First-principles data

[HSE] α-Al2O3 (space group R-3c), Cl on O's site next to Si on Al's site, charge -1, spin 1/2, about C1 symmetry, nucleus: Al with 6 O at 1.87 to 2.21 Å, 2.48 Å from the atom with the most spin: quadrupole coupling constant CQ(²⁷Al) = 0.78 MHz, electric field gradient asymmetry parameter = 0.74, Voronoi spin population of the atom = 0.049 electrons, PAW-sphere s spin population of the atom = 0.010 electrons, p-orbital spin population in the atom's PAW sphere = 0.011 electrons, d-orbital spin population in the atom's PAW sphere = 0.005 electrons
[r2SCAN on HSE06 geometries] 2H-aluminium nitride, lithium–magnesium complex (LiAl–MgAl), charge 0, spin 3/2, about Cs symmetry, nucleus: Al with 4 N at 1.87 to 1.89 Å, 5.0 Å from the atom with the most spin, mean of 2 alike: quadrupole coupling constant CQ(²⁷Al) = 3.19 MHz, Voronoi spin population of the atom = -0.004 electrons